First-principles data

Compound & Case & Theory & Remark & ¹¹⁵In NQCC (C_Q) [MHz] \\
\hline
amorphous In-Ga oxide (In:Ga = 2:1) & In atom (bonded to 5 O; 3.62 Å from the defect) at an O vacancy with one H 4.1 Å away (charge -1; as H on metal; the missing O was bonded to 1 In and 2 Ga; the metals nearest to the vacant site are In at 1.6 Å, In at 1.6 Å, In at 2.9 Å, In at 3.2 Å and Ga at 3.5 Å) & HSE06 on r²SCAN geometries & such values missed their lab check, which had only other elements; a learned potential made the glass; metals trap two of the electrons, and in HSE06 such forms are almost never as stable as charge +1 & -199 \\
amorphous multicomponent oxide with In, Ga and Zn cations in a mole ratio of 3:2:1 & In atom (bonded to 6 O; 2.65 Å from the defect) at an O vacancy (charge +2; the missing O was bonded to 1 In, 1 Ga and 2 Zn; nearest metals Ga at 2.3 Å, Zn at 2.3 Å, Zn at 2.5 Å, In at 2.6 Å and Zn at 3.1 Å) & LAK on r²SCAN geometries & such values missed their lab check, which had only other elements; a learned potential made the glass & -209 \\
a-In-Ga-O (cation ratio In:Ga = 1:1) & In atom (bonded to 5 O; 3.43 Å from the defect) at an O vacancy (charge 0; the missing O was bonded to 1 In and 2 Ga; nearest metals Ga at 1.5 Å, In at 1.6 Å, Ga at 2.6 Å, Ga at 3.3 Å and In at 3.4 Å) & HSE06 on r²SCAN geometries & such values missed their lab check, which had only other elements; a learned potential made the glass; the sign means little, as η is near 1 & -247 \\
amorphous multicomponent oxide with In, Ga and Zn cations in a mole ratio of 2:3:1 & In atom (bonded to 5 O; to 6 O without the defect; 2.46 Å from the defect) at interstitial H (charge -1; as H on metal; nearest metals In at 1.8 Å, Ga at 1.9 Å, In at 2.5 Å, Zn at 2.6 Å and In at 3.2 Å) & LAK on r²SCAN geometries & such values missed their lab check, which had only other elements; a learned potential made the glass; usually not the lowest form at this charge & -66 \\